{"compound": "Sc2PtAu", "space_group": "P4/mmm", "method": "PBEsol", "E_f [eV atom⁻¹]": -1.02}
{"compound": "tetragonal HfBa3S5", "space_group": "P4/mmm, tetragonal", "method": "r2SCAN+rVV10 with independent particles and HSE06's gap, at long wavelengths", "long-wavelength birefringence in the independent-particle approximation": 0.049, "zero-frequency IPA refractive index n(0)": 2.38}
{"compound": "orthorhombic Pd3Yb2Ge5", "space_group": "Ibam, orthorhombic", "method": "PBEsol, quasi-harmonic to first order", "mean linear CTE (300–1000 K, PBEsol) [×10⁻⁶ K⁻¹]": 13.9, "αL (directional mean, 300 K, PBEsol) [×10⁻⁶ K⁻¹]": 13.3, "mode-averaged Grüneisen parameter at 300 K calculated with the PBEsol functional": 1.82, "isochoric thermal pressure coefficient at 300 K calculated with the PBEsol functional [MPa/K]": 4.05}
{"compound": "orthorhombic GaOBr", "space_group": "Pca21, orthorhombic", "method": "HSE06", "computed minimum direct band gap [eV]": 3.30}